DFT results

Mg$_{2}$Pd$_{9}$Au (P4/mmm, No. 123), substitutional Ni on the Au site, 1-in-4 replacement / r²SCAN (remark: doubtful) / total magnetic moment per cell: 3.188 μ_B
Al$_{5}$Sb$_{3}$Te$_{3}$ (Pmm2, No. 25), neutral vacancy on the Sb sublattice (site 2 of 2), supercell of 44 atoms / mBJ / total magnetic moment per cell: 1 μ_B / largest on-site spin moment: 0.120 μ_B
V$_{2}$O$_{5}$ (vanadium pentoxide) (Cc, No. 9), neutral vacancy on the O sublattice (site 4 of 5), supercell of 28 atoms / r²SCAN / total magnetic moment per cell: 2 μ_B / largest on-site spin moment: 0.567 μ_B
Hf$_{2}$TiVO$_{8}$ (Pmmm, No. 47), neutral vacancy on the Hf sublattice (site 2 of 2), supercell of 36 atoms / r2SCAN+D3(BJ)-ATM / total magnetic moment per cell: 1 μ_B / largest on-site spin moment: 0.485 μ_B
SrAl$_{2}$S$_{4}$ (strontium thioaluminate) (Cccm, No. 66), substitutional Sn on the Al site, 1-in-12 replacement / r2SCAN+D3(BJ) / total magnetic moment per cell: 1 μ_B / largest on-site spin moment: 0.197 μ_B
RbMnI3 (P-1), neutral I vacancy (2-fold site), 30-atom cell / BLYP / total magnetic moment per cell: 1 μ_B / largest on-site spin moment: 4.597 μ_B
Al$_{2}$CO (aluminum monoxycarbide) (P$\bar{4}$m2, No. 115), substitutional N on the C site, 1-in-8 replacement / PBEsol (remark: doubtful) / total magnetic moment per cell: 0.333 μ_B / largest on-site spin moment: 0.005 μ_B
chalcopyrite zinc silicon phosphide, substitutional Rh on the Zn site, 1-in-8 replacement / WC (remark: doubtful) / total magnetic moment per cell: 0.183 μ_B / largest on-site spin moment: 0.053 μ_B
ZnFePO$_{5}$ (P$\bar{1}$, No. 2), neutral vacancy on the Fe sublattice (site 1 of 2), supercell of 32 atoms / PBEsol / total magnetic moment per cell: 4 μ_B / largest on-site spin moment: 2.946 μ_B
Zn$_{2}$CrAl$_{3}$O$_{8}$ (R$\bar{3}$m, No. 166), neutral antisite Al on the Zn sublattice, supercell of 28 atoms / PBEsol / total magnetic moment per cell: 6.906 μ_B / largest on-site spin moment: 2.907 μ_B
Ca$_{4}$O$_{3}$F$_{2}$ (C2/m, No. 12), substitutional N on the O site (6-fold site), 1-in-9 replacement / mTASK / total magnetic moment per cell: 1 μ_B / largest on-site spin moment: 0.608 μ_B
Ga$_{3}$N$_{2}$As (P6$_{3}$mc, No. 186), neutral vacancy on the Ga sublattice (next to 3 N), supercell of 48 atoms / WC (remark: doubtful) / total magnetic moment per cell: 0.011 μ_B / largest on-site spin moment: 0.002 μ_B
MgCd$_{2}$ZnO$_{4}$ (P1, No. 1), neutral vacancy on the Zn sublattice, supercell of 32 atoms / PBEsol (remark: doubtful: it relaxed to a cell whose proportions differ from the given one's by over 8%) / total magnetic moment per cell: 1.937 μ_B / largest on-site spin moment: 0.253 μ_B
delafossite CuInO2 (R-3m), Mo substituting for In, 1 in 7 / PBEsol / total magnetic moment per cell: 2.927 μ_B / largest on-site spin moment: 2.254 μ_B
MgBeZn2O4 (I-42m), Au substituting for Mg, 1 in 4 / LDA (remark: doubtful) / total magnetic moment per cell: 0.000 μ_B / largest on-site spin moment: 0.000 μ_B
SrGeN$_{2}$ (P2$_{1}$/c, No. 14), neutral vacancy on the N sublattice (3-fold site), supercell of 32 atoms / BEEF-vdW / total magnetic moment per cell: 0.999 μ_B / largest on-site spin moment: 0.166 μ_B
stannite Cu2ZnGeSe4 (I-42m), Fe substituting for Zn, 1 in 4 / PBEsol+U / total magnetic moment per cell: 4 μ_B / largest on-site spin moment: 3.627 μ_B
KAgO$_{2}$ (Pmmm, No. 47), neutral vacancy on the K sublattice, supercell of 32 atoms / r2SCAN+D3(BJ)-ATM / total magnetic moment per cell: 0.976 μ_B / largest on-site spin moment: 0.052 μ_B
Y$_{2}$Ni$_{2}$O$_{7}$ (Fd$\bar{3}$m, No. 227), substitutional N on the O site (next to 2 Ni), 1-in-28 replacement / PBEsol (remark: doubtful: the cell isn't fully relaxed) / total magnetic moment per cell: 1 μ_B / largest on-site spin moment: 0.576 μ_B
Cd2Zn3S2Te3 (Cm), Ga substituting for Cd (next to 4 Te), 1 in 6 / HSE06 (remark: doubtful) / total magnetic moment per cell: 0.500 μ_B / largest on-site spin moment: 0.121 μ_B
Ba4P2S (I41/amd), neutral Ba vacancy, 28-atom cell / PBEsol / total magnetic moment per cell: 2 μ_B
Ca$_{2}$AuO$_{2}$Br (R$\bar{3}$m, No. 166), neutral vacancy on the Au sublattice, supercell of 24 atoms / r²SCAN / total magnetic moment per cell: 0.997 μ_B / largest on-site spin moment: 0.405 μ_B
Na2AgSbBr6 (R3), Te substituting for Br (site 1 of 2), 1 in 24 / LDA (remark: doubtful: the moment doesn't fit the electron count, so bands are partly filled on this k-mesh) / total magnetic moment per cell: 0.899 μ_B / largest on-site spin moment: 0.601 μ_B
RbInMo$_{2}$O$_{8}$ (rubidium indium molybdate) (P$\bar{3}$m1, No. 164), substitutional F on the O site (1-fold site), 1-in-24 replacement / LDA / total magnetic moment per cell: 1 μ_B / largest on-site spin moment: 0.664 μ_B
ordered Mg$_{0.75}$Hg$_{0.25}$Te (P$\bar{4}$3m, No. 215), substitutional Ga on the Hg site, 1-in-4 replacement / Hartree-Fock / total magnetic moment per cell: 1 μ_B / largest on-site spin moment: 0.282 μ_B
M-yttrium tantalate (C2/c, No. 15), substitutional Mo on the Y site, 1-in-8 replacement / r2SCAN+D3(BJ)-ATM / total magnetic moment per cell: 3 μ_B / largest on-site spin moment: 1.919 μ_B
CsMnF$_{4}$ (P4/n, No. 85), substitutional Zn on the Mn site, 1-in-4 replacement / r²SCAN / total magnetic moment per cell: 11 μ_B / largest on-site spin moment: 3.313 μ_B
A15 Cr$_{3}$Ge, substitutional Mn on the Ge site, 1-in-8 replacement / PBEsol (remark: doubtful) / total magnetic moment per cell: 2.001 μ_B
MnZnSnSe$_{4}$ (Imma, No. 74), substitutional Li on the Zn site, 1-in-4 replacement / HSE12s / total magnetic moment per cell: 18.75 μ_B / largest on-site spin moment: 4.580 μ_B
MgZnSe2 (P1), In substituting for Zn (site 2 of 3), 1 in 6 / PBEsol (remark: doubtful) / total magnetic moment per cell: 0.329 μ_B / largest on-site spin moment: 0.068 μ_B
CaMnF$_{6}$ (Fm$\bar{3}$m, No. 225), substitutional Sb on the Ca site, 1-in-4 replacement / LAK / total magnetic moment per cell: 15 μ_B / largest on-site spin moment: 3.714 μ_B
BaPdAsO$_{5}$ (C2/c, No. 15), substitutional Te on the As site, 1-in-4 replacement / r²SCAN (remark: doubtful) / total magnetic moment per cell: 0.333 μ_B / largest on-site spin moment: 0.099 μ_B